First-principles data

compound  case  method  remark  result
amorphous InGaZnO4  In atom (bonded to 5 O; to 6 O without the defect; 2.19 Å from the defect) at an O vacancy (charge 0; the missing O was bonded to 2 In and 1 Zn; nearest metals Zn at 1.7 Å, In at 1.8 Å, In at 2.2 Å, Zn at 2.7 Å and Zn at 3.1 Å)  LAK on r²SCAN geometries  such values missed their lab check, which had only other elements; a learned potential made the glass  nuclear quadrupole interaction constant C_Q(¹¹⁵In) -216 MHz
amorphous mixed oxide of indium, gallium and zinc in the atomic proportions 5:1:3  In atom (bonded to 6 O; 3.41 Å from the defect) at an O vacancy holding one H (charge -1; as H on metal; the missing O was bonded to 3 In and 1 Zn; nearest metals In at 1.7 Å, Zn at 2.1 Å, In at 2.5 Å, In at 2.6 Å and In at 3.4 Å)  HSE06 on r²SCAN geometries  such values missed their lab check, which had only other elements; a learned potential made the glass; it may ionize in a larger cell; metals trap two of the electrons, and in HSE06 such forms are almost never as stable as charge +1  nuclear quadrupole interaction constant C_Q(¹¹⁵In) -290 MHz
amorphous-phase In₂O₃  In atom (bonded to 5 O; 2.71 Å from the defect) at an O vacancy (charge +2; the missing O was bonded to 4 In; nearest metals In at 2.2 Å, In at 2.4 Å, In at 2.4 Å, In at 2.7 Å and In at 4.0 Å)  r²SCAN  such values missed their lab check, which had only other elements; a learned potential made the glass  nuclear quadrupole interaction constant C_Q(¹¹⁵In) -202 MHz; asymmetry η_Q of the quadrupole coupling tensor 0.42
amorphous In-Ga-Zn oxide (In:Ga:Zn = 3:2:1)  In atom (bonded to 4 O; to 5 O without the defect; 3.04 Å from the defect) at an O vacancy holding two H (charge 0; as two H on metals; the missing O was bonded to 2 In, 1 Ga and 1 Zn; nearest metals Zn at 1.9 Å, Ga at 2.1 Å, In at 2.5 Å, In at 3.1 Å and In at 3.6 Å)  HSE06 on r²SCAN geometries  such values missed their lab check, which had only other elements; a learned potential made the glass; the sign means little, as η is near 1  nuclear quadrupole interaction constant C_Q(¹¹⁵In) 209 MHz
amorphous mixed oxide of indium, gallium and zinc in the atomic proportions 2:1:1  In atom (bonded to 6 O at 2.09 to 2.36 Å), non-defective cell, melt-quench realization 7  HSE06 on r²SCAN geometries  such values missed their lab check, which had only other elements; a learned potential made the glass  nuclear quadrupole interaction constant C_Q(¹¹⁵In) 136 MHz
amorphous mixed oxide of indium, gallium and zinc in the atomic proportions 2:2:1  In atom (bonded to 6 O; 2.90 Å from the defect) at interstitial H (charge +1; as a hydroxyl; nearest metals Zn at 2.5 Å, Zn at 2.7 Å, Ga at 2.8 Å, In at 2.8 Å and In at 2.9 Å)  HSE06 on r²SCAN geometries  such values missed their lab check, which had only other elements; a learned potential made the glass  nuclear quadrupole interaction constant C_Q(¹¹⁵In) -256 MHz
amorphous In-Ga-Zn oxide (In:Ga:Zn = 2:1:2)  In atom (bonded to 6 O at 2.10 to 2.60 Å), defect-free, quenched sample 3  HSE06 on r²SCAN geometries  such values missed their lab check, which had only other elements; a learned potential made the glass; the sign means little, as η is near 1  nuclear quadrupole interaction constant C_Q(¹¹⁵In) -123 MHz
amorphous mixed oxide of indium, gallium and zinc in the atomic proportions 4:1:1  In atom (bonded to 6 O at 2.07 to 2.31 Å), non-defective cell, melt-quench realization 1  r²SCAN  such values missed their lab check, which had only other elements; a learned potential made the glass  nuclear quadrupole interaction constant C_Q(¹¹⁵In) -202 MHz; asymmetry η_Q of the quadrupole coupling tensor 0.74